DFT results

crystal & space group & theory & remark & energy of mixing from LiF and LiCl in the Fm-3m structure [meV/atom] \\
\hline
Li₄ClF₃ & Pm-3m & PET-OMAD-S (machine-learned potential) & doubtful: the cell and its end members may not have kept one structure & 159.8 \\